First-principles data

[r2SCAN+rVV10] ScVCr2O6 (space group R3), neutral Sc-on-Cr antisite (site 2 of 2), 40-atom cell, from the pure elements (remark: doubtful: it includes the strain energy of another functional's geometry): energy of formation = -3.3 eV